First-principles data

Q: What does r2SCAN give for trigonal Ni<sub>2</sub>TiP<sub>2</sub> [No. 164]?
A: The absorption of a small sphere in water (400 to 700 nm) is 15 μm²/μm³ and the absorption of a small sphere in water (700 to 1350 nm) is 7.0 μm²/μm³.

Q: What does r2SCAN give for orthorhombic Al<sub>11</sub>Ta<sub>4</sub>Ti<sub>9</sub> [No. 65]?
A: The volume is 16.4 Å³/atom.

Q: What does r2SCAN+rVV10 give for monoclinic ZrH<sub>2</sub>I<sub>6</sub> [No. 15]?
A: The field gradient Vzz (Zr) is -1.94 ×10²¹ V/m², the field gradient's asymmetry (Zr) is 0.37, the quadrupole coupling size (Zr) is 8.26 MHz, the highest NQR line (Zr) is 2.41 MHz, the field gradient Vzz (H) is 1.30 ×10²¹ V/m² and the field gradient's asymmetry (H) is 0.03.

Q: What does r2SCAN give for rhombohedral In<sub>2</sub>Zn<sub>2</sub>Mg<sub>2</sub>Sr [No. 166]?
A: The field gradient Vzz (Sr) is -0.44 ×10²¹ V/m², the field gradient's asymmetry (Sr) is 0.00, the quadrupole coupling size (Sr) is 3.21 MHz, the highest NQR line (Sr) is 0.535 MHz, the field gradient Vzz (Mg) is -0.05 ×10²¹ V/m² and the field gradient's asymmetry (Mg) is 0.00.

Task: estimate the r2SCAN result for SrLaAu3 [Cmcm].
Answer: elastic constant (C11) 70.7 GPa, elastic constant (C12) 31.8 GPa, elastic constant (C13) 52.7 GPa, elastic constant (C22) 114 GPa, elastic constant (C23) 62.9 GPa and elastic constant (C33) 93.4 GPa

Q: What does r2SCAN shifted to the HSE06 gap give for tetragonal Zn<sub>2</sub>KCs<sub>2</sub>F<sub>7</sub> [No. 139]?
A: The onset of direct absorption at 1 per μm is 7.84 eV, the calculated onset above band gap is 1.18 eV, the onset of direct absorption at 10 per μm is 8.19 eV, the direct absorption at 589 nm is 0.00 per μm and the efficiency of an ideal solar cell 0.5 μm thick by direct absorption is 0.0 %.

Task: estimate the r2SCAN result for Hf2CoGa3 [Cm].
Answer: electrons per atom (filled shells, Ga 4p) 2.4 and band centre from the Fermi level (filled shells, Ga 4p) -3.53 eV

Task: estimate the r2SCAN result for tetragonal CuPd<sub>5</sub>Mn<sub>2</sub> [No. 139].
Answer: nearest neighbours (Mn–Pd) 2.72 Å, nearest neighbours (Pd–Cu) 2.72 Å and nearest neighbours (Pd–Pd) 2.72 Å

Task: estimate the r2SCAN+rVV10 result for orthorhombic arsenic dioxide (AsO<sub>2</sub>) [No. 62].
Answer: shear modulus 22.9 GPa, Young's modulus 58.7 GPa, Poisson ratio 0.28, density 4.42 g/cm³, hydrostatic bulk modulus 36.2 GPa and universal anisotropy index 2.0

Task: estimate the r2SCAN+rVV10 result for monoclinic C<sub>13</sub>H<sub>9</sub>ClF<sub>5</sub>N [No. 7].
Answer: calculated band gap 4.33 eV

Task: estimate the r2SCAN+U result for MnSc2TeO8 [Cmmm].
Answer: elastic constant (C44) 73.2 GPa, elastic constant (C55) 149 GPa and elastic constant (C66) 38.1 GPa

Q: What does r2SCAN give for orthorhombic ZnCu<sub>2</sub>Sc<sub>2</sub> [No. 71]?
A: The magnetisation is 0.026 T and the spin polarisation at Fermi level is 17 %.

Task: estimate the r2SCAN result for cubic Be<sub>13</sub>Tb [No. 226].
Answer: plasma frequency 4.22 eV, rms Fermi velocity 6.07 ×10⁵ m/s and resistivity times mean free path 17.7 ×10⁻¹⁶ Ω m²

Task: estimate the HSE06 result for cubic CdCaCs<sub>2</sub>Cl<sub>6</sub> [No. 225].
Answer: calculated least direct gap 5.62 eV and calculated band gap with spin-orbit coupling 5.60 eV

Task: estimate the r2SCAN result for tetragonal Pt<sub>4</sub>RuNi<sub>5</sub> [No. 123].
Answer: log moment slope with log volume 1.39 and hydrostatic bulk modulus 243 GPa

Task: estimate the r2SCAN result for tetragonal ZnAu<sub>5</sub>Pd<sub>4</sub> [No. 123].
Answer: nearest neighbours (Au–Zn) 2.69 Å and nearest neighbours (Pd–Au) 2.80 Å